First-principles data

compound	symmetry	system	theory	remark	result	experiment
monoclinic Ti8W2Os	C2/m, no. 12	no spin	DFT (r2SCAN)	-	volume 16.2 Å³ per atom	-
B2 TiCo(211) slab	-	-	DFT (r2SCAN)	-	vacuum work function 3.67 eV	-
orthorhombic Cr3B4	Immm, no. 71	-	DFT (PBEsol)	-	formation energy from the elements -0.51 eV atom⁻¹	formation enthalpy -281.2 kJ/mol (orthorhombic, 298 K)
tetragonal Ba5Sb2O2	P4/mmm, no. 123	-	DFT (r2SCAN)	-	formation energy from the elements -1.97 eV atom⁻¹	-
tetragonal AgCuZnSnSe4	I-4, no. 82	neutral missing zinc atom, Zn-rich	DFT (r2SCAN)	-	defect formation enthalpy ΔHf 2.01 eV	-
cubic Sc3AlO	Pm-3m, no. 221	-	DFT (r2SCAN)	-	shear elastic modulus 70 GPa; Young's modulus of elasticity 174 GPa	-
cubic Pb6SnO8	F-43m, no. 216	-	HSE06 with spin-orbit coupling where it matters, at 300 K	-	density of states effective mass for electrons mde with the HSE06 hybrid functional 2.13 m0	-
tetragonal BaZnAsF(102) slab	P4/nmm, no. 129	-	DFT (r2SCAN)	on (102), next to As and Zn	r2SCAN H2* dissociation barrier 1.04 eV; dissociative adsorption barrier of gas-phase H2 (r2SCAN) 0.948 eV; EFS(H2 dissociation, adjacent fragments, r²SCAN) 0.69 eV; H2 dissociation TS energy (r2SCAN) 0.95 eV	-
tetragonal ZrAsSe	P4/nmm, no. 129	-	DFT (r2SCAN)	-	shear elastic modulus 44 GPa; Young's modulus of elasticity 116 GPa	-
orthorhombic Na2LiAlP2(010) slab	Cmce, no. 64	-	HSE06, as a correction to r2SCAN+rVV10	-	IP_HSE06 3.10 eV; HSE06 electron affinity of the most stable surface 0.50 eV	-
triclinic MnGa2	P-1, no. 2	-	DFT (r2SCAN)	-	formation energy from the elements -0.10 eV atom⁻¹	-
cubic MgHg3S4	P-43m, no. 215	hydrogen interstitial	a hydrogen-like model (on r2SCAN+rVV10's band mass)	a hydrogen-like estimate	deepest defect level from the nearest band edge (DD-RSH-CAM) 0.01 eV; depth of the hydrogen interstitial donor level below the conduction band edge, from DD-RSH-CAM 0.01 eV	-
triclinic Ca16MnSi7O32	P1, no. 1	-	DFT (r2SCAN)	-	formation energy from the elements -3.23 eV atom⁻¹	-
Pd8Bi2Sb	C2/m	-	r2SCAN, for its lowest face	-	surface formation energy per unit area 0.73 J m-2; workfunction ϕ 4.31 eV	-
monoclinic MgZn2Te3	Cc, no. 9	-	hybrid DFT (HSE06)	-	computed E_gap 2.48 eV	-
Ba4Mn3TiO12	R-3m	-	DFT (r2SCAN)	-	shear elastic modulus 77 GPa; Young's modulus of elasticity 194 GPa	-
rhombohedral LaGaTe2	R-3m, no. 166	-	HSE06+D3	-	computed direct band gap 1.85 eV; computed Eg (with SOC) 0.72 eV; density 5.68 g/cc; energy relative to competing phases 159 meV/atom	-
orthorhombic Rh6AgIn5	Cmmm, no. 65	-	DFT (r2SCAN)	-	shear elastic modulus 72 GPa; Young's modulus of elasticity 190 GPa	-
SrAgAsO4	Cmcm	-	hybrid DFT (HSE06)	-	volume 15.3 Å³ per atom	-
tetragonal Na2ZnGeS4	I-4, no. 82	-	hybrid DFT (HSE06)	-	computed direct band gap 3.65 eV	-
inverse spinel NFO	Imma, no. 74	-	r2SCANh	-	computed E_gap 2.01 eV	-
monoclinic La2MgNbO6	P21/c, no. 14	-	DFT (r2SCAN)	-	bulk elastic modulus 155 GPa	-
cubic Cr3RhN(100) slab	Pm-3m, no. 221	-	DFT (PBEsol)	-	surface energy per unit area 2.45 J m-2	-
BeInAlTe4	I-4	-	r2SCAN+rVV10	-	volume 30.4 Å³ per atom	-
orthorhombic Dy3Cu6Sn5(130) slab	Immm, no. 71	-	r2SCAN+rVV10	-	surface energy per unit area 1.22 J m-2	-
Ca4SiN4	P21/c	neutral Si vacancy, Si-rich	DFT (r2SCAN)	-	defect formation enthalpy ΔHf 7.72 eV	-
orthorhombic La2Ir3Ge5(010) slab	Ibam, no. 72	-	DFT (r2SCAN)	on (010), O next to La, H to Ir	EFS(H2O dissociation, adjacent fragments, r²SCAN) -0.86 eV	-
orthorhombic NaSrTa2O6(001) slab	Cmmm, no. 65	slab: large	DFT (r2SCAN)	-	Ead of F using r²SCAN -3.091 eV	-
HfTi2	Cmcm	(311) surface	DFT (r2SCAN)	-	vacuum work function 3.98 eV	-
Er2Si2O7	C2/m	-	DFT (r2SCAN)	-	bulk elastic modulus 157 GPa	-
NdNi6Ge4	P-6m2	(30-31) surface, no spin	DFT (r2SCAN)	-	surface energy per unit area 1.48 J m-2	-
orthorhombic W3O8	Pbam, no. 55	-	r2SCAN+U	-	volume 12.7 Å³ per atom	-